First-principles data

DD-RSH-CAM gives lead replacing copper (PbCu) in cuprite Cu2O (remark: this charge state isn't settled) a d_min(Pb–O), q = +1 of 2.33 angstrom, an off-center displacement of Pb (charge state +1) of 0.02 angstrom, a d_min(Pb–O), q = 0 of 2.41 angstrom and an off-center displacement of Pb (charge state 0) of 0.02 angstrom.